DFT results

Compound, Symmetry, System, Theory, Result
As2 Mo2 O12 Sr1, "P2₁/c, No. 14", -, HSE06, computed energy band gap 4.34 eV
PdS₂O₇ (palladium(II) disulfate), "Cmcm, No. 63", (100) surface, r2SCAN+rVV10, surface energy σ 0.15 J/m²